| compound | system | functional | remark | atomic spin population (Voronoi partitioning) [electrons] |
|---|---|---|---|---|
| diamond cubic Si | point defect Nbᵢ, charge +2, spin 3/2, about Td symmetry, nucleus: Si with 4 Si at 2.35 to 2.44 Å and 1 Nb at 2.79 Å, 2.79 Å from the atom with the most spin, mean of 6 alike | PBEsol on HSE06 geometries | sensitive to the k-mesh | 0.093 |
| 4H-CSi | point defect Ni(Si), 4H polytype, charge -2, spin 1, on the hexagonal site of Si, about C3v symmetry, nucleus: C with 4 Si at 1.87 to 1.91 Å, 4.74 Å from the atom with the most spin, mean of 3 alike | r2SCAN on HSE06 geometries | - | 0.003 |